First-principles data

r2SCAN+rVV10 predicts that amorphous SiBC (atomic ratio Si:B:C = 40:46:14, 2.492 g/cc) (remark: a learned potential made the glass) has a harmonic lattice specific heat C_V at 100 K of 0.240 kJ/(kg K), a harmonic lattice specific heat C_V at 150 K of 0.437 kJ/(kg K), a harmonic lattice specific heat C_V at 200 K of 0.612 kJ/(kg K), a harmonic lattice specific heat C_V at 250 K of 0.758 kJ/(kg K), a harmonic lattice specific heat C_V at 300 K of 0.875 kJ/(kg K) and a harmonic lattice specific heat C_V at 400 K of 1.04 kJ/(kg K). r2SCAN+rVV10 predicts that amorphous TaTiAlOx (Ta:Ti:Al = 50:29:21) (remark: a learned potential made the glass) has a harmonic lattice specific heat C_V at 500 K of 0.472 kJ/(kg K) and a harmonic lattice specific heat C_V at 600 K of 0.491 kJ/(kg K).